We ran PBEsol on the band of the Ge-H stretch of GeH bonded to three Si (one mode per cell) at the reacting site before the step Cl* + H* → HCl(g) (at two top atoms that face each other across a trough (Ge-Cl and Ge-H)) on Si(110) slab with H atoms on the remaining surface sites (1.3 nm² cell) (remark: not checked against measurements; rough, from few k-points) and found that its infrared intensity (per cell, summed over both in-plane directions) is 67 km/mol.

When the band of the torsion of CH3 bonded to N (6 modes per cell) at the reacting site after the step Ti(NMe2)4 → Ti(NMe2)3* + NMe2* on bare Ru(0001) (1.0 nm² cell) is calculated with r2SCAN+rVV10 (remark: not checked against measurements; the product may have lower forms), the infrared intensity (per cell, field normal to the surface) is 7.0 km/mol.